Task: estimate the HSE result for the complex formed by sulfur on a lattice site and tin on a lattice site in diamond cubic Si in Fd$\bar{3}$m, No. 227 (most stable geometry for each charge state).
Answer: defect relaxation volume in charge state +1 at E$_{F}$ = E$_{VBM}$ 10.8 Å^3, relaxation volume (charge state +1, electron reservoir at the CBM) 7.9 Å^3, strain derivative of the defect formation energy, dE_f/dε, for biaxial tension in the (001) plane, q = +1, E$_{F}$ at the VBM -83 meV/%, minimum ∂E$_{form}$/∂ε over orientations, uniaxial tension along [110] with lateral relaxation, charge state +1, Fermi level at E$_{v}$ -47 meV/% and max. dE_f/dε over orientations (uniaxial stress ∥ [110], tensile ε > 0, q = +1, E$_{F}$ = E$_{VBM}$) -31 meV/%

Q: What does r2SCAN on r2SCAN+rVV10 geometries give for a C atom (in C2H5Cl3W; bonded to 3 H and C) of the adsorbed product of the step O-WCl4* + BEt3 → O-WEtCl3* + BEt2Cl (earlier: WCl5 binds at O-H and loses Cl as HCl) on α-cristobalite SiO$_{2}$ (101) with silanol number α$_{OH}$ = 4.9 nm⁻² (single silanols) (θ = 0.61 nm⁻²) (remark: the product may have lower forms)?
A: The ground-state Bader charge of C is 0.08 e, the Bader atomic charge q(C) in the core-hole final state, hole charge counted is -1.06 e and the adsorbate Bader electron gain in the core-hole state (overstates charge transfer) is 0.09.